First-principles data

r2SCAN gives the recoil ejection of AlF3 from the surface of fluorinated α-Al2O3(0001), with 15.3 bridging F per nm² (kick along the outward normal to the group AlF3 as a whole with ligands that it shared with its neighbours, which has 3 Al-O and 3 F-Al bonds to the surface and whose Al lies 0.84 Å below the highest atom, 1.37 nm² cell at 0 K) a pre-kick mean Al-O bond length to the surface of 1.92 angstrom, a pre-kick mean F-Al bond length to the surface of 1.84 angstrom, an average length of the Al-F bonds within the group before the kick of 1.76 angstrom, a net charge of the group from Bader analysis before the impulse of -0.06 e, an atoms-in-molecules (AIM) charge on the kicked Al before the impulse of 2.52 e and a mean Bader charge on the bonded Al neighbors before the kick of 2.53 e.